First-principles data

formula & space group & case & functional & remark & result \\
\hline
CH3NCH adsorbed on Al-terminated θ-CuAl2(001) & - & - & rev-vdW-DF2 & - & shortest C-Al distance (adsorbate C, surface Al) 2.02 Å; shortest N-Al distance (adsorbate N, surface Al) 1.87 Å; longest C–H bond in the adsorbed species 1.11 Å; longest C–N bond in the adsorbed species 1.45 Å \\
SiC & P63mc & Mo on Si's site at the Si core of the basal 90° Shockley partial, 4H polytype, Burgers vector 1/3⟨1-100⟩, line along ⟨11-20⟩, glide plane (0001), core structure: glide set, with the double-period reconstruction, one defect per 12.3 Å of line & HSE06 on r²SCAN geometries & the same calculation in r2SCAN missed its lab check in Si & binding energy to the dislocation (positive = attractive) at a Fermi level 0.6 eV above the VBM 1.20 eV; binding energy to the dislocation (positive = attractive) at a Fermi level 2.91 eV above the VBM 1.37 eV \\
gaseous SiH3 & - & name: silyl radical & B2GP-PLYP-D3(BJ)//ωB97X-D3(BJ) & - & adiabatic ionization energy 8.02 eV; adiabatic electron affinity (EA_a) 1.24 eV \\
m-ZrO$_2$ & - & scandium substituting for zirconium (ScZr), chemical potentials referenced to the elemental phases & r²SCAN with HSE06 band edges & not checked against measurements & defect formation energy with E$_F$ halfway between the VBM and CBM 0.96 eV; stable charge state q at midgap E$_F$ -1 e \\
gas-phase reaction AsH2I → AsH2 + I & - & - & ωB97M(2)//PBE0-D3(BJ) & - & DH_298 (bond dissociation enthalpy) 201.6 kJ/mol \\
isolated system of one neutral palladium atom and one neutral cesium atom & - & most stable electronic state found, E = 0 for the dissociated atoms & scalar-relativistic PBE0 & not checked against measurements & V(r = 2.4 Å) -1.392 eV \\
gas-phase reaction BiMe2(OtBu) → BiMe2 + OtBu & - & - & PBE0-D3(BJ) & not checked against measurements & DH_298 (bond dissociation enthalpy) 244.9 kJ/mol; entropy change of the reaction at 298 K and 1 bar 176 J/(mol K) \\
ReO$_3$⁺ + NH$_2$ + 2e⁻ channel in electron ionization of gas-phase ReO$_3$(NH$_2$) & - & - & ωB97M-V//ωB97X-D3(BJ) & not checked against measurements & E$_{th}$ (thermochemical, 0 K) 14.69 eV \\
otherwise adsorbate-free Si(001)-(2×1) capped by one monolayer of Ge & - & reaction SiCl2* → SiCl* + Cl* (decomposition of an adsorbed fragment; the group's Cl moves to a surface Ge atom that is bonded to its site) bridging neighbouring atoms of two dimers in one row (Ge and Ge), periodic surface cell, 2.36 nm² & rev-vdW-DF2//r²SCAN+rVV10 & r2SCAN+rVV10 missed its lab check on barriers; the reference surface relaxed to a lower form & forward activation energy 0.63 eV; reverse barrier 0.58 eV \\
amorphous InGaZnO4 & - & O atom (neighbours Zn at 1.89 Å (which has 4 O), Zn at 1.90 Å (4 O), In at 2.08 Å (5 O); 3.85 Å from the defect) at an O vacancy holding one H (charge -1; as H on metal; the missing O was bonded to 3 In and 1 Ga; nearest metals Ga at 2.0 Å, Ga at 2.2 Å, In at 2.3 Å, In at 2.3 Å and In at 2.9 Å) & DFT (r2SCAN) & not checked against measurements; a learned potential made the glass; metals trap two of the electrons, and in HSE06 such forms are almost never as stable as charge +1; includes a lasting rearrangement of the glass; without the cell's charged background, about 0.2 eV higher per unit of positive charge; with the core hole its sign may differ & ΔE$_B$(O 1s, initial state) with respect to the pristine-film O average -0.23 eV; O 1s binding energy shift in the initial-state approximation, relative to the same atom without the defect -0.80 eV \\
gas-phase reaction SnCl3Br → SnCl2Br + Cl & - & - & CCSD(T)//PBE0-D3(BJ) & - & DH_298 (bond dissociation enthalpy) 343.3 kJ/mol \\
L12 ScPd$_3$ & Pm-3m & r2SCAN lattice parameters and atomic positions & hybrid DFT (HSE06) & - & areal ballistic conductance for transport normal to the (001) plane 0.473 ×10¹⁵ S/m²; areal ballistic conductance for transport normal to the (110) plane 0.500 ×10¹⁵ S/m²; areal ballistic conductance for transport normal to the (111) plane 0.528 ×10¹⁵ S/m² \\
gas-phase reaction NbBr4 → NbBr3 + Br & - & - & ωB97M(2)//PBE0-D3(BJ) & not checked against measurements & DH_298 (bond dissociation enthalpy) 340.8 kJ/mol \\
SiGe (F-43m) at 6.25% In occupancy of the Si site (1.5×10²¹ In atoms per cm³) & - & ordered alloy, neutral dopants in a periodic supercell, undoped r2SCAN lattice parameters, without SOC & HSE06 on r²SCAN geometries & not checked against measurements & unfolded-band spectral weight at k$_F$ 68 %; In contribution to the band at the Fermi level 9.5 %; fraction of the band on the replaced host atom prior to doping, at the Fermi surface 2.5 % \\
orthorhombic antipolar ZrO$_2$ (space group No. 61, Pbca) containing strontium on 3.12% of its cation sites and charge-balancing oxygen vacancies on 1.56% of its O sites & - & film constrained in plane to the (111) net of the polar phase, biaxially strained by +1%, own lowest-energy orientation, alloy modeled by one Zr$_{31}$SrO$_{63}$ SQS & DFT (r2SCAN) & not checked against measurements & relative energy with respect to the ferroelectric Pca2_1 film -4.4 meV per formula unit \\
wurtzite AlN & P63mc & C on N's site next to a vacancy of N, charge +1, spin 1/2, about Cs symmetry & PBEsol on HSE06 geometries & - & spin population summed over all Al atoms 0.63 electrons; spin population summed over all C atoms 0.12 electrons; spin population summed over all N atoms 0.25 electrons \\